{"compound": "zinc-blende GaP", "space_group": "F-43m", "system": "N on P's site next to a vacancy of Ga, charge -2, spin 1/2, about C1 symmetry, nucleus: P with 4 Ga at 2.36 to 2.38 Å, 3.94 Å from the atom with the most spin", "method": "r2SCAN on HSE06 geometries", "site spin magnetisation (Voronoi-cell integration) [electrons]": 0.027}
{"compound": "Si(CH3)2(NH2)(NHSiH3) + H2O2 → Si(CH3)2(NH2)(OOH) + SiH3(NH2) (in water)", "system": "1 M undissociated species in pure water, implicit solvent only", "method": "ωB97M-V/SMD//B3LYP-D4", "remark": "checked against only a few measurements", "change in Gibbs energy on reaction at 25 °C [kJ/mol]": -30.5, "electronic energy of reaction [kJ/mol]": -28.7}
{"compound": "tetragonal ZrSiO4", "space_group": "I4_1/amd", "system": "Ir atom occupying a Si lattice site (Ir_Si)", "method": "r2SCAN with HSE06 band edges", "remark": "spin-orbit coupling matters here, and is left out; less sure for a partly filled d or f shell; a charge may not be stable; the host's gap may be too narrow", "ε(2-/3-) − Ev [eV]": 5.07, "Ec − ε(2-/3-) [eV]": 1.38}
{"compound": "reaction HfH(NH2)CpCl2* → HfH(NH2)Cl2* + (Cp)* on Hf/N-terminated HfN(100)", "method": "optB88-vdW//rev-vdW-DF2", "remark": "the same calculation in rev-vdW-DF2 missed its lab check", "forward activation barrier from the adsorbed reactant [eV]": 0.79}
{"compound": "bare InP (110) substrate", "system": "C atom (in C2H6N; bonded to 3 H and N; one of 2 alike) of the adsorbed product of the step Ti(NMe2)4 → Ti(NMe2)3* + NMe2*, adsorption density 0.68 nm⁻²", "method": "PBEsol ΔSCF on r2SCAN+rVV10 geometries", "remark": "its lab check passed, but had no case like this; the product may have lower forms", "C 1s core ionization energy (relative to the vacuum level of the surface with no adsorbate, calibrated using one experimental peak) [eV]": 289.69}
{"compound": "an intermediate of the gas-phase ligand exchange Co(CH2CHCH2)(CO)3 + AlH(CH3)2 → CoH(CO)3 + Al(CH2CHCH2)(CH3)2", "system": "singlet, with both the old and the new bonds, off the path", "method": "ωB97X-V", "d(Al–C) for the bond formed by the reaction [Å]": 2.32, "bond order (Mayer) of the Al–C bond formed on going from reactants to products": 0.72}
{"compound": "a shorted capacitor of wurtzite Al0.67Sc0.33N (0001) between Rh-ended RhAl(001) electrodes", "system": "8 cation planes thick, ordered alloy with zigzag chains of the rarer cation, CsCl-type RhAl strained to fit the film, abrupt single-domain model, polarized from bottom to top, with one N moved from the film's outermost layer into the electrode at the top interface, one per 83 Å², neutral cell, planes counted from the interface that the polarization points away from", "method": "r2SCAN+rVV10", "remark": "not checked against measurements; the electrode is strained by up to 5.3%", "Fermi-level density of states of cation layer 7 [per eV per cation]": 0.017, "Fermi-level density of states of cation layer 8 [per eV per cation]": 0.058}
{"compound": "bare rhodium (111) substrate", "system": "band of the antisymmetric deformation of CH3 bonded to two Rh (mixed with the umbrella of CH3 bonded to two Rh; the higher in wavenumber of 2 such; one mode per cell) at the reacting site after the step AlMe3 → AlMe2* + Me*, simulation cell of 1.0 nm²", "method": "r2SCAN+rVV10", "remark": "such values missed their lab check in r2SCAN+rVV10; the product may have lower forms", "harmonic wavenumber [cm^-1]": 1501, "harmonic wavenumber after deuteration (H → D) [cm^-1]": 1084}
{"compound": "unpassivated Si(111) surface in the 2×2 adatom–rest-atom structure", "system": "surface Si atom (bonded to 3 Si, and to O of the adsorbate; 1.1 Å below the adsorbate-free surface's top heavy atom) beside reacted MoO2Cl2 (split into ClMoO2 (on Si) and Cl (on Si)), adsorption density 0.65 nm⁻²", "method": "r2SCAN ΔSCF on r2SCAN+rVV10 geometries", "remark": "its lab check passed, but had no case like this; the real surface's full reconstruction is left out; other products may be lower", "initial-state term of ΔEB(Si 2p3/2) relative to the substrate line [eV]": 0.66}
{"compound": "HfS2 (P-3m1) with 2.08% Cl substitution for S (6.2×10²⁰ cm⁻³)", "system": "periodically doped bulk layered solid, neutral dopants, cell held at the pristine r2SCAN+rVV10 size and shape, no spin-orbit interaction", "method": "TASK on r2SCAN+rVV10 geometries", "remark": "the same calculation in HSE06 missed its lab check", "computed Δ(EC − EV) of the pristine host with the same density n of jellium-compensated electrons [eV]": 0.003, "optical effective mass m*_opt of the dopant-free host with as many extra electrons and a uniform neutralizing background [m0]": 0.704, "bare plasma energy of the jellium-doped host at the same electron density [eV]": 1.10}
{"compound": "cubic intermetallic Mo3Al", "space_group": "Pm-3n", "system": "Ti atom occupying an Al lattice site (Ti_Al)", "method": "PBEsol on r2SCAN geometries", "remark": "not checked against measurements", "dissolution energy of Ti with elemental bulk Ti and Al as reference states [eV]": 0.83}
{"compound": "atomic chlorine on the Si-terminated (011) surface of IrSi (lattice axes b < a < c), precovered with 2.5 CH2CHCH2 per nm²", "system": "A = 1.57 nm²", "method": "rev-vdW-DF2", "minimum adsorbate–surface Cl–Si distance [Å]": 2.12}
{"compound": "m-ZrO2", "system": "Mg atom occupying a Zr lattice site adjacent to an O monovacancy (Mg_Zr–V_O), charge +1, spin 1/2, on the O site with 3 Zr at a mean 2.09 Å, about C1 symmetry, nucleus: Mg with 6 O at 2.06 to 2.19 Å, part of the defect, 2.19 Å from the atom with the most spin", "method": "PBEsol on HSE06 geometries", "remark": "this charge is never the stable one", "²⁵Mg NQCC [MHz]": -7.28, "site spin magnetisation (Voronoi-cell integration) [electrons]": -0.003}
{"compound": "first-order saddle point on the gas-phase ligand-exchange pathway from MoBr4 + SiCl4 to MoBr3Cl + SiBrCl3", "system": "triplet pathway", "method": "ωB97X-D3(BJ)", "imaginary-mode wavenumber (magnitude) [cm^-1]": 33, "net charge of the first reactant fragment from Hirshfeld population analysis [e]": 0.00, "net spin population (α − β) on the first reactant moiety": 1.96}
{"compound": "low quartz (SiO2)", "system": "S atom occupying an O lattice site adjacent to Li at an interstitial site (S_O–Li_i), N↑ − N↓ equivalent to 0 μB at q = +1 and 1 μB at q = 0", "method": "HISS", "remark": "one charge is never the lowest (negative U); the pair isn't bound at some charges; one vibration describes it poorly; such values missed their lab check", "Huang-Rhys parameter for charge state +1, from the relaxed geometry of charge state 0": 97, "1D effective phonon energy ħΩ, charge +1, +1/0 CCD [meV]": 49, "1D effective phonon energy ħΩ, charge 0, +1/0 CCD [meV]": 36, "PL FWHM (0 K, hole capture, initial charge 0) [eV]": 0.64}
{"compound": "exit-channel complex of the protolysis Rh(NH2)2F4(g) + NH3(g) → Rh(NH2)3F3(g) + HF(g)", "system": "multiplicity = 4", "method": "r2SCAN-D4//ωB97X-D3(BJ)", "remark": "not checked against measurements", "enthalpy at 298 K with respect to the infinitely separated reactants [kJ/mol]": -64.7}